DFT results

Q: What does PBE0+SOC give for In₂GaAlAs₄ in R3m?
A: The computed direct gap E_g,dir is 1.272 eV.

Task: estimate the r²SCAN result for Mg₂NiAu₄ in I4/mmm.
Answer: resistivity ρ at 300 K 17.0 μΩ-cm

Task: estimate the HSE06+D3(BJ) result for Nb₂MoS₅Se in Cm.
Answer: formation enthalpy -1.17 eV per atom

Q: What does r²SCAN give for SrMgAsBr in P4/nmm?
A: The average volume per atom is 27.1 Å^3/atom.

Task: estimate the GGA-PBEsol result for BaMgAu₂ in R3̄m.
Answer: bulk modulus 48 GPa

Q: What does WC give for Ta₂VC in P6₃/mmc?
A: The N(E) within ~0.2 eV of E_F is 1.058 states/eV per atom.

Q: What does GFN1-xTB (tight binding) give for Ag₂ZnCl₄ in I4̄?
A: The computed direct gap E_g,dir is 3.324 eV.

Task: estimate the GGA-PBEsol result for Ga2TaAsO8 in Cmmm.
Answer: average volume per atom 10.3 Å^3/atom

Task: estimate the BLYP+SOC result for Hf₃MoRu₂ in P4/mmm (remark: doubtful).
Answer: N(E) within ~0.2 eV of E_F 0.686 states/eV per atom

Task: estimate the r²SCAN result for Co₃Ge in I4/mmm.
Answer: computed band-gap energy 0.00 eV

Q: What does PET-OMat-S (machine-learned potential) give for Sr2CoAuN in P4/mmm (remark: without LO-TO splitting)?
A: The top zone-centre optical mode is 737 1/cm.

Q: What does rSCAN give for Hf₂TaIn in P4/mmm?
A: The average volume per atom is 20.8 Å^3/atom.

Task: estimate the r²SCAN result for Ca6SSe5 in C2/m.
Answer: average volume per atom 25.6 Å^3/atom

Q: What does GGA-PBEsol give for FeCoNi2 in P4/mmm?
A: The N(E) within ~0.4 eV of E_F is 0.840 states/eV per atom, the spin polarization ratio near the Fermi energy is -44.64 % and the highest spin moment of any atom is 2.733 μB.

Q: What does GW (G0W0@PBE) give for magnesium cyanamide in R3̄m?
A: The computed band-gap energy is 6.04 eV.

Task: estimate the r²SCAN-L result for TiNb3Al4 in Pm.
Answer: average volume per atom 16.5 Å^3/atom